rhombohedral IrSe<sub>2</sub>F (No. 160) was studied in r²SCAN+rVV10, where its isochoric specific heat at 298 K equals 0.245 J/(g K).

Within r²SCAN with spin–orbit coupling, NiAs-type MgTe (remark: The undoped crystal's own electrons and holes change the coefficient by 10 μV/K or more up to 10¹⁸ per cm³ at 900 K, and the second set's often at heavier doping and lower temperature too. Those values hang on the gap, and on giving electrons and holes the same relaxation time. r2SCAN usually makes a gap too narrow. HSE06 gives these bands a gap of 1.24 eV) is found to have a undoped conductivity over relaxation time (a, 600 K) of 5.6e-05 ×10¹⁸ per Ω m s, a undoped conductivity over relaxation time (a, 900 K) of 0.0048 ×10¹⁸ per Ω m s, a undoped conductivity over relaxation time (c, 600 K) of 9.9e-05 ×10¹⁸ per Ω m s and a undoped conductivity over relaxation time (c, 900 K) of 0.0076 ×10¹⁸ per Ω m s.

Within r²SCAN, monoclinic Na<sub>4</sub>SnO<sub>3</sub> (No. 9) (remark: signs depend on the cell's orientation) is found to have a piezoelectric strain coefficient (d31) of 0.8 pC/N, a piezoelectric strain coefficient (d32) of -2.0 pC/N, a piezoelectric strain coefficient (d33) of 2.8 pC/N and a piezoelectric strain coefficient (d35) of -10.8 pC/N.

N-type carriers in monoclinic GeOSe (No. 14) was studied in r²SCAN with spin–orbit coupling, where its highest power factor over relaxation time (with a coefficient of at least 100 microvolt per K, 300 K) equals 5.7 ×10¹⁰ W/(m K² s).